Computed values

- Ni3Al (Pm-3m), interstitial S, under 1 bar each of H2S and H2, if no compound forms: r2SCAN meta-GGA (remark: not checked against measurements; run without spin, though r2SCAN would give the crystal moments) common logarithm of the equilibrium S-to-host atom ratio in solid solution at 100 °C -23.4, common logarithm of the equilibrium S-to-host atom ratio in solid solution at 400 °C -14.6, common logarithm of the equilibrium S-to-host atom ratio in solid solution at 800 °C -10.4
- purple plague (Fm-3m), S interstitial (S_i), S takes a site of Au and pushes that atom out, under 1 bar each of H2S and H2, if no compound forms: RPBE on rescaled r2SCAN geometries (remark: not checked against measurements; the lowest interstitial has a host atom off its site, which may take a high barrier to reach; in the undisturbed crystal it would dissolve less, bind to vacancies more strongly and perhaps move faster) common logarithm of the equilibrium S-to-host atom ratio in solid solution at 100 °C -30.6, common logarithm of the equilibrium S-to-host atom ratio in solid solution at 400 °C -17.8, common logarithm of the equilibrium S-to-host atom ratio in solid solution at 800 °C -11.7